Computed values

| crystal | case | theory | remark | result |
|---|---|---|---|---|
| gas-phase reaction GeH2(NMe3) → GeH2 + NMe3 | - | a collision-limit estimate on ωB97M(2)//PBE0-D3(BJ) | not checked against measurements | log10 of an upper bound on the high-pressure rate constant in s⁻¹ (200 °C) 4.1; log10 of an upper bound on the high-pressure rate constant in s⁻¹ (300 °C) 6.4; log10 of an upper bound on the high-pressure rate constant in s⁻¹ (400 °C) 8.0 |
| gas-phase reaction Cu(acac) → Cu + acac | acac: acetylacetonato | a collision-limit estimate on r2SCAN-D4//PBE0-D3(BJ) | not checked against measurements | log10 of an upper bound on the high-pressure rate constant in s⁻¹ (200 °C) -20.2; log10 of an upper bound on the high-pressure rate constant in s⁻¹ (300 °C) -13.6; log10 of an upper bound on the high-pressure rate constant in s⁻¹ (400 °C) -9.0 |
| gas-phase reaction Zr(NMe2)3(SH) → Zr(NMe2)3 + SH | - | a collision-limit estimate on ωB97M(2)//PBE0-D3(BJ) | not checked against measurements | log10 of an upper bound on the high-pressure rate constant in s⁻¹ (200 °C) -27.5; log10 of an upper bound on the high-pressure rate constant in s⁻¹ (300 °C) -19.7; log10 of an upper bound on the high-pressure rate constant in s⁻¹ (400 °C) -14.2 |
| gas-phase reaction MoBr2 → MoBr + Br | - | a collision-limit estimate on r2SCAN-D4//PBE0-D3(BJ) | not checked against measurements | log10 of an upper bound on the high-pressure rate constant in s⁻¹ (200 °C) -20.3; log10 of an upper bound on the high-pressure rate constant in s⁻¹ (300 °C) -14.0; log10 of an upper bound on the high-pressure rate constant in s⁻¹ (400 °C) -9.6 |
| gas-phase reaction Co(CO)2(NO)(py) → Co(CO)2(NO) + pyridine | py: pyridine | a collision-limit estimate on PBE0-D3(BJ) | not checked against measurements | log10 of an upper bound on the high-pressure rate constant in s⁻¹ (200 °C) 6.8; log10 of an upper bound on the high-pressure rate constant in s⁻¹ (300 °C) 9.0; log10 of an upper bound on the high-pressure rate constant in s⁻¹ (400 °C) 10.5 |
| the gas-phase reaction P(NMe2) → P + NMe2 | - | a collision-limit estimate on r2SCAN-D4//PBE0-D3(BJ) | not checked against measurements | log10 of an upper bound on the high-pressure rate constant in s⁻¹ (200 °C) -11.8; log10 of an upper bound on the high-pressure rate constant in s⁻¹ (300 °C) -6.7; log10 of an upper bound on the high-pressure rate constant in s⁻¹ (400 °C) -3.2 |
| gas-phase reaction Cu(nacnac)(OH2) → Cu(nacnac) + H2O | nacnac: N,N'-dimethyl-2,4-pentanediiminato | a collision-limit estimate on ωB97M(2)//PBE0-D3(BJ) | not checked against measurements | log10 of an upper bound on the high-pressure rate constant in s⁻¹ (200 °C) 12.8 |
| the gas-phase reaction Rh(allyl)(CO)3 → Rh(allyl)(CO)2 + CO | - | a collision-limit estimate on ωB97M(2)//PBE0-D3(BJ) | not checked against measurements; at the collision or kT/h limit | log10 of an upper bound on the high-pressure rate constant in s⁻¹ (400 °C) 13.1 |
| the gas-phase reaction [GaI3]2 → 2 GaI3 | - | a collision-limit estimate on r2SCAN-D4//PBE0-D3(BJ) | not checked against measurements; at the collision or kT/h limit | log10 of an upper bound on the high-pressure rate constant in s⁻¹ (400 °C) 13.1 |
| gas-phase reaction Mg(dmp)2 → Mg(dmp) + dmp | dmp: 3-dimethylaminopropyl | a collision-limit estimate on CCSD(T)//PBE0-D3(BJ) | not checked against measurements | log10 of an upper bound on the high-pressure rate constant in s⁻¹ (200 °C) -14.9; log10 of an upper bound on the high-pressure rate constant in s⁻¹ (300 °C) -8.5; log10 of an upper bound on the high-pressure rate constant in s⁻¹ (400 °C) -4.0 |
| gas-phase reaction MoO2(tBu-amd)2 → MoO(tBu-amd)2 + O | tBu-amd: N,N'-di-tert-butylacetamidinato | a collision-limit estimate on ωB97M(2)//PBE0-D3(BJ) | not checked against measurements; the functionals disagree widely | log10 of an upper bound on the high-pressure rate constant in s⁻¹ (200 °C) -41.6; log10 of an upper bound on the high-pressure rate constant in s⁻¹ (300 °C) -31.3; log10 of an upper bound on the high-pressure rate constant in s⁻¹ (400 °C) -24.1 |
| gas-phase reaction NiMe2(tmeda) → NiMe(tmeda) + Me | tmeda: tetramethylethylenediamine | a collision-limit estimate on ωB97M-V//PBE0-D3(BJ) | not checked against measurements; unsure, as CCSD(T) disagrees | log10 of an upper bound on the high-pressure rate constant in s⁻¹ (200 °C) -1.2; log10 of an upper bound on the high-pressure rate constant in s⁻¹ (300 °C) 2.5; log10 of an upper bound on the high-pressure rate constant in s⁻¹ (400 °C) 5.0 |
| gas-phase reaction AlMe(NH2)2 → Al(NH2)2 + Me | - | a collision-limit estimate on ωB97M-V//PBE0-D3(BJ) | not checked against measurements | log10 of an upper bound on the high-pressure rate constant in s⁻¹ (200 °C) -22.6; log10 of an upper bound on the high-pressure rate constant in s⁻¹ (300 °C) -15.5; log10 of an upper bound on the high-pressure rate constant in s⁻¹ (400 °C) -10.5 |
| gas-phase reaction BMe2(NMe2) → BMe(NMe2) + Me | - | a collision-limit estimate on r2SCAN-D4//PBE0-D3(BJ) | not checked against measurements | log10 of an upper bound on the high-pressure rate constant in s⁻¹ (200 °C) -24.3; log10 of an upper bound on the high-pressure rate constant in s⁻¹ (300 °C) -16.8; log10 of an upper bound on the high-pressure rate constant in s⁻¹ (400 °C) -11.5 |
| gas-phase reaction PdI2 → PdI + I | - | a collision-limit estimate on ωB97M(2)//PBE0-D3(BJ) | not checked against measurements | log10 of an upper bound on the high-pressure rate constant in s⁻¹ (200 °C) -3.5; log10 of an upper bound on the high-pressure rate constant in s⁻¹ (300 °C) -0.1; log10 of an upper bound on the high-pressure rate constant in s⁻¹ (400 °C) 2.3 |
| gas-phase reaction [InH2(SMe)]2 → 2 InH2(SMe) | - | a collision-limit estimate on CCSD(T)//PBE0-D3(BJ) | not checked against measurements | log10 of an upper bound on the high-pressure rate constant in s⁻¹ (200 °C) 1.6; log10 of an upper bound on the high-pressure rate constant in s⁻¹ (300 °C) 4.7; log10 of an upper bound on the high-pressure rate constant in s⁻¹ (400 °C) 6.8 |
| gas-phase reaction P(OiPr)3 → P(OiPr)2 + OiPr | - | a collision-limit estimate on CCSD(T)//PBE0-D3(BJ) | not checked against measurements | log10 of an upper bound on the high-pressure rate constant in s⁻¹ (200 °C) -23.4; log10 of an upper bound on the high-pressure rate constant in s⁻¹ (300 °C) -15.6; log10 of an upper bound on the high-pressure rate constant in s⁻¹ (400 °C) -10.2 |
| gas-phase reaction [InH2(vinyl)]2 → 2 InH2(vinyl) | - | a collision-limit estimate on CCSD(T)//PBE0-D3(BJ) | not checked against measurements | log10 of an upper bound on the high-pressure rate constant in s⁻¹ (200 °C) 9.2; log10 of an upper bound on the high-pressure rate constant in s⁻¹ (300 °C) 11.0; log10 of an upper bound on the high-pressure rate constant in s⁻¹ (400 °C) 12.2 |
| gas-phase reaction WO2I2 → WO2I + I | - | a collision-limit estimate on CCSD(T)//PBE0-D3(BJ) | not checked against measurements | log10 of an upper bound on the high-pressure rate constant in s⁻¹ (200 °C) -16.9; log10 of an upper bound on the high-pressure rate constant in s⁻¹ (300 °C) -11.0; log10 of an upper bound on the high-pressure rate constant in s⁻¹ (400 °C) -6.8 |
| gas-phase reaction ZrCl3Br → ZrCl3 + Br | - | a collision-limit estimate on CCSD(T)//PBE0-D3(BJ) | not checked against measurements | log10 of an upper bound on the high-pressure rate constant in s⁻¹ (200 °C) -28.3; log10 of an upper bound on the high-pressure rate constant in s⁻¹ (300 °C) -20.4; log10 of an upper bound on the high-pressure rate constant in s⁻¹ (400 °C) -15.0 |
| gas-phase reaction PbCl → Pb + Cl | - | a collision-limit estimate on CCSD(T)//PBE0-D3(BJ) | not checked against measurements; spin-orbit coupling is treated only roughly | log10 of an upper bound on the high-pressure rate constant in s⁻¹ (200 °C) -19.0; log10 of an upper bound on the high-pressure rate constant in s⁻¹ (300 °C) -13.2; log10 of an upper bound on the high-pressure rate constant in s⁻¹ (400 °C) -9.2 |
| gas-phase reaction Si(allyl)Me3 → SiMe3 + allyl | - | a collision-limit estimate on CCSD(T)//PBE0-D3(BJ) | not checked against measurements; the program warned about an electronic state | log10 of an upper bound on the high-pressure rate constant in s⁻¹ (200 °C) -16.8; log10 of an upper bound on the high-pressure rate constant in s⁻¹ (300 °C) -10.6; log10 of an upper bound on the high-pressure rate constant in s⁻¹ (400 °C) -6.2 |
| the gas-phase reaction [InH2(NH2)]2 → 2 InH2(NH2) | - | a collision-limit estimate on ωB97M-V//PBE0-D3(BJ) | not checked against measurements | log10 of an upper bound on the high-pressure rate constant in s⁻¹ (200 °C) -3.0; log10 of an upper bound on the high-pressure rate constant in s⁻¹ (300 °C) 0.9; log10 of an upper bound on the high-pressure rate constant in s⁻¹ (400 °C) 3.7 |
| the gas-phase reaction TiH2 → TiH + H | - | a collision-limit estimate on PBE0-D3(BJ) | not checked against measurements | log10 of an upper bound on the high-pressure rate constant in s⁻¹ (200 °C) -11.8; log10 of an upper bound on the high-pressure rate constant in s⁻¹ (300 °C) -6.9; log10 of an upper bound on the high-pressure rate constant in s⁻¹ (400 °C) -3.5 |